Simulation summary

| Crystal | Case | Theory | Remark | E_sub (vs. bulk Be and bulk Ta) [eV] |
|---|---|---|---|---|
| Be on Ta's site in amorphous Cu50Ta50 | mean over sites | RPBE on r²SCAN geometries | not checked against measurements; a learned potential made the glass; only 2 sites gave a value | 0.50 |